Calculated properties

- CsMo<sub>3</sub>I<sub>3</sub>Cl<sub>4</sub> [#163]: HSE06 hybrid DFT calculated electronic band gap 3.51 eV